compound  symmetry  functional  result
Sc2Pd2Sn  R-3m  r2SCAN meta-GGA  avg. Bader vol. (Sc) 11.6 Å^3; avg. Bader vol. (Pd) 22.2 Å^3; avg. Bader vol. (Sn) 24.0 Å^3
tetragonal As4 Ca2 Ni3 Zn1  #115  r2SCAN meta-GGA  avg. Bader vol. (Ca) 13.2 Å^3; avg. Bader vol. (Ni) 14.2 Å^3; avg. Bader vol. (Zn) 13.8 Å^3; avg. Bader vol. (As) 21.4 Å^3
tetragonal Al2 Cu1 Ni5  #139  r2SCAN meta-GGA  avg. Bader vol. (Ni) 13.2 Å^3; avg. Bader vol. (Cu) 12.3 Å^3; avg. Bader vol. (Al) 5.2 Å^3
orthorhombic Er2 Eu1 S4  #62  r2SCAN meta-GGA  avg. Bader vol. (Eu) 20.0 Å^3; avg. Bader vol. (Er) 14.8 Å^3; avg. Bader vol. (S) 28.8 Å^3
triclinic K2 Li1 O24 P3 Ta6  #1  r2SCAN meta-GGA  avg. Bader vol. (K) 22.8 Å^3; avg. Bader vol. (Li) 3.8 Å^3; avg. Bader vol. (Ta) 9.1 Å^3; avg. Bader vol. (P) 2.8 Å^3; avg. Bader vol. (O) 16.1 Å^3
monoclinic Cr2 Se6 Tl3 U1  #12  r²SCAN+rVV10  avg. Bader vol. (Tl) 29.2 Å^3; avg. Bader vol. (Cr) 11.5 Å^3; avg. Bader vol. (U) 20.7 Å^3; avg. Bader vol. (Se) 28.6 Å^3
Li2BaPH  Cmcm  r2SCAN meta-GGA  avg. Bader vol. (Li) 3.6 Å^3; avg. Bader vol. (Ba) 27.4 Å^3; avg. Bader vol. (P) 40.4 Å^3; avg. Bader vol. (H) 13.9 Å^3
orthorhombic F2 Ga2 O4 Si1  #62  r2SCAN meta-GGA  avg. Bader vol. (Ga) 6.6 Å^3; avg. Bader vol. (Si) 2.9 Å^3; avg. Bader vol. (O) 13.2 Å^3; avg. Bader vol. (F) 11.9 Å^3
orthorhombic Lu5 O12 Y3  #24  r2SCAN meta-GGA  avg. Bader vol. (Lu) 12.4 Å^3; avg. Bader vol. (Y) 12.7 Å^3; avg. Bader vol. (O) 15.4 Å^3
trigonal F6 K1 Li1 Re1  #163  r2SCAN meta-GGA  avg. Bader vol. (K) 20.2 Å^3; avg. Bader vol. (Li) 3.0 Å^3; avg. Bader vol. (Re) 11.7 Å^3; avg. Bader vol. (F) 15.9 Å^3
monoclinic F1 O4 Te1 Y1  #12  r2SCAN meta-GGA  avg. Bader vol. (Y) 12.0 Å^3; avg. Bader vol. (Te) 12.9 Å^3; avg. Bader vol. (O) 16.9 Å^3; avg. Bader vol. (F) 15.9 Å^3
orthorhombic Hf2 Pt5 Ru1  #55  r2SCAN meta-GGA  avg. Bader vol. (Hf) 11.4 Å^3; avg. Bader vol. (Ru) 15.4 Å^3; avg. Bader vol. (Pt) 17.7 Å^3
monoclinic Cl5 Cs1 Li1 U1  #15  r²SCAN+U  avg. Bader vol. (Cs) 39.6 Å^3; avg. Bader vol. (Li) 3.9 Å^3; avg. Bader vol. (U) 21.8 Å^3; avg. Bader vol. (Cl) 37.8 Å^3
Rb2SnSe2S  P-1  r²SCAN+rVV10  avg. Bader vol. (Rb) 29.7 Å^3; avg. Bader vol. (Sn) 20.4 Å^3; avg. Bader vol. (Se) 45.5 Å^3; avg. Bader vol. (S) 36.5 Å^3
Sr2Zn2O2TeS  P3m1  r2SCAN meta-GGA  avg. Bader vol. (Sr) 18.6 Å^3; avg. Bader vol. (Zn) 14.1 Å^3; avg. Bader vol. (O) 18.2 Å^3; avg. Bader vol. (Te) 38.7 Å^3; avg. Bader vol. (S) 29.8 Å^3
tetragonal La5 N1 Se4  #139  r²SCAN+rVV10  avg. Bader vol. (La) 23.3 Å^3; avg. Bader vol. (N) 20.1 Å^3; avg. Bader vol. (Se) 31.9 Å^3
tetragonal Al1 Si2 Yb2  #127  r2SCAN meta-GGA  avg. Bader vol. (Yb) 16.1 Å^3; avg. Bader vol. (Al) 16.6 Å^3; avg. Bader vol. (Si) 25.4 Å^3
C18H36F6N4NiO6S4  P-1  r²SCAN+rVV10  avg. Bader vol. (F) 14.6 Å^3
Sr2SnSe3F2  Pnma  r2SCAN meta-GGA  avg. Bader vol. (Sr) 17.9 Å^3; avg. Bader vol. (Sn) 18.9 Å^3; avg. Bader vol. (Se) 33.5 Å^3; avg. Bader vol. (F) 14.4 Å^3
Li14Cd2O9  P-3  r2SCAN meta-GGA  avg. Bader vol. (Li) 3.1 Å^3; avg. Bader vol. (Cd) 17.5 Å^3; avg. Bader vol. (O) 18.7 Å^3
orthorhombic Ga5 Ru6 Sc1  #71  r2SCAN meta-GGA  avg. Bader vol. (Sc) 9.2 Å^3; avg. Bader vol. (Ru) 16.8 Å^3; avg. Bader vol. (Ga) 11.4 Å^3
rhombohedral Ga2 Hg1 I2  #166  r²SCAN+rVV10  avg. Bader vol. (Hg) 28.3 Å^3; avg. Bader vol. (Ga) 19.7 Å^3; avg. Bader vol. (I) 45.9 Å^3
rhombohedral H4 S1 Sm2  #166  r2SCAN meta-GGA  avg. Bader vol. (Sm) 16.6 Å^3; avg. Bader vol. (H) 8.0 Å^3; avg. Bader vol. (S) 24.9 Å^3
monoclinic In2 Na2 O6 Pd1  #12  r2SCAN meta-GGA  avg. Bader vol. (Na) 8.5 Å^3; avg. Bader vol. (Pd) 11.2 Å^3; avg. Bader vol. (In) 12.1 Å^3; avg. Bader vol. (O) 15.1 Å^3
monoclinic Cl4 Cs1 Mn1 Rb1  #11  r²SCAN+U+rVV10  avg. Bader vol. (Cs) 38.8 Å^3; avg. Bader vol. (Rb) 27.7 Å^3; avg. Bader vol. (Mn) 13.6 Å^3; avg. Bader vol. (Cl) 35.2 Å^3
trigonal Au2 Ge1 Si1 Y2  #156  r2SCAN meta-GGA  avg. Bader vol. (Y) 15.3 Å^3; avg. Bader vol. (Au) 26.3 Å^3; avg. Bader vol. (Ge) 21.2 Å^3; avg. Bader vol. (Si) 20.1 Å^3
RbCuScSe3  Cmcm  r²SCAN+rVV10  avg. Bader vol. (Rb) 26.8 Å^3; avg. Bader vol. (Cu) 13.7 Å^3; avg. Bader vol. (Sc) 10.6 Å^3; avg. Bader vol. (Se) 32.8 Å^3
Y2Cu2Sn  Immm  r2SCAN meta-GGA  avg. Bader vol. (Y) 17.1 Å^3; avg. Bader vol. (Cu) 20.7 Å^3; avg. Bader vol. (Sn) 29.8 Å^3
tetragonal Ge1 Hf1 Te1  #129  r2SCAN meta-GGA  avg. Bader vol. (Hf) 14.8 Å^3; avg. Bader vol. (Ge) 19.6 Å^3; avg. Bader vol. (Te) 36.8 Å^3
C4H8N2NiO6  P21/c  r²SCAN+U+rVV10  avg. Bader vol. (N) 18.4 Å^3; avg. Bader vol. (H) 4.6 Å^3; avg. Bader vol. (Ni) 8.7 Å^3; avg. Bader vol. (C) 6.5 Å^3; avg. Bader vol. (O) 15.7 Å^3
monoclinic LuNiO$_3$  -  r²SCAN+U  avg. Bader vol. (Lu) 11.2 Å^3; avg. Bader vol. (Ni) 7.3 Å^3; avg. Bader vol. (O) 11.0 Å^3
triclinic C$_{16}$H$_{17}$NO$_6$  #2  r²SCAN+rVV10  avg. Bader vol. (C) 9.2 Å^3; avg. Bader vol. (H) 6.5 Å^3; avg. Bader vol. (O) 16.1 Å^3; avg. Bader vol. (N) 6.4 Å^3